{"formula": "amorphous HfO2 surface with an OH density of 6.7 nm⁻²", "case": "reaction Hf(NMe2)4 → HfC8H24N4(H)* (in which the surface's O-H bond parts, with what it took from the surface in brackets; Hf(NMe2)4 = tetrakis(dimethylamido)hafnium) at a full inhibitor layer of bis(dimethylamino)dimethylsilane (bound by SiMe2(NMe2)2 + H* → SiC4H12N* + C2H7N; 1.7 per nm²), less one molecule per cell,, 1.19 nm² of surface per supercell", "xc": "rev-vdW-DF2//r²SCAN+rVV10", "remark": "not checked against measurements; one patch of a glass that a learned potential made; other bonds change too", "ETS relative to the separated reactants [eV]": -1.08, "ETS(inhibited) − ETS(uninhibited), each at its best site [eV]": 0.79, "reaction energy before product desorption, relative to the separated reactants [eV]": -2.69}
{"formula": "amorphous SiO2 with 4.1 OH per nm²", "case": "reaction Mo(CO)6 → Mo(CO)5* + CO at a full inhibitor layer of butyltrihydroxysilane (bound by Si(nBu)(OH)3 + H* → SiC4H11O2* + H2O; 2.8 per nm²), less one molecule per cell,, 1.45 nm² cell", "xc": "r²SCAN+rVV10", "remark": "not checked against measurements; an unconfirmed saddle; one patch of a glass that a learned potential made; the slab has a lower form", "ETS relative to the separated reactants [eV]": 0.56, "activation barrier from the adsorbed state [eV]": 1.35, "ETS(inhibited) − ETS(uninhibited), each at its best site [eV]": 0.19}
{"formula": "amorphous Al2O3 surface with an OH density of 7.2 nm⁻²", "case": "reaction [CH3O3S]* + Mo(CO)6 → [CH3O3S]Mo(CO)5* + CO at a full inhibitor layer of methanesulfonic acid (bound by MeSO3H + OH* → CH3SO3* + H2O; 3.6 per nm²), 1.11 nm² of surface per supercell", "xc": "ωB97M-V//r²SCAN+rVV10", "remark": "not checked against measurements; one patch of a glass that a learned potential made; the slab has a lower form", "ETS relative to the separated reactants [eV]": 0.84, "activation barrier from the adsorbed state [eV]": 1.45, "reaction energy before product desorption, relative to the separated reactants [eV]": 0.30, "reaction energy from the separated reactants to the separated products [eV]": 0.49}
{"formula": "Ru (0001), bare", "case": "reaction Ti(NMe2)4 → C8H23N4Ti* + H* (by C-H scission; Ti(NMe2)4 = tetrakis(dimethylamido)titanium) at a full inhibitor layer of acetic acid (bound by AcOH → C2H3O2* + ½ H2; 7.6 per nm²), 1.57 nm² of surface per supercell", "xc": "r²SCAN+rVV10", "remark": "not checked against measurements; from a constrained structure, not a true saddle; the inhibitors move aside, over an unknown barrier", "ETS relative to the separated reactants [eV]": 3.35, "activation barrier from the adsorbed state [eV]": 3.91, "ETS(inhibited) − ETS(uninhibited), each at its best site [eV]": 6.70}
{"formula": "W (110), bare", "case": "reaction MoCl5 → MoCl4* + Cl* at a full inhibitor layer of 2,2,6,6-tetramethyl-3,5-heptanedione (enol) (bound by Hthd → C11H19O2* + ½ H2; 1.3 per nm²), less one molecule per cell,, 1.48 nm² of surface per supercell", "xc": "r²SCAN+rVV10", "remark": "not checked against measurements; an unconfirmed saddle", "ETS relative to the separated reactants [eV]": -6.91, "ETS(inhibited) − ETS(uninhibited), each at its best site [eV]": -0.15}
{"formula": "NH2/NH-terminated amorphous Si3N4 (4.3 NH2/nm², 4.3 NH/nm²)", "case": "reaction [C4H7O2]* + Hf(NMe2)4 → NMe2* + [C4H7O2]Hf(NMe2)3 (Hf(NMe2)4 = tetrakis(dimethylamido)hafnium) at a full inhibitor layer of butanoic acid (bound by nPrCOOH + NH2* → C4H7O2* + NH3; 4.3 per nm²), less one molecule per cell,, 1.16 nm² of surface per supercell", "xc": "ωB97M-V//r²SCAN+rVV10", "remark": "not checked against measurements; a higher saddle may lie on the way; its edge-sharing tetrahedra may be unusually reactive; one patch of a glass that a learned potential made; the slab has a lower form", "ETS relative to the separated reactants [eV]": 1.95, "activation barrier from the adsorbed state [eV]": 2.78}